Computed values

MgAg5Ga [No. 123]
functional: r2SCAN
product of resistivity and electron mean free path along the least favourable axis: 11.1 ×10⁻¹⁶ Ω m²

Ti5NbRh6 [No. 71]
functional: r2SCAN
product of resistivity and electron mean free path along the least favourable axis: 25.1 ×10⁻¹⁶ Ω m²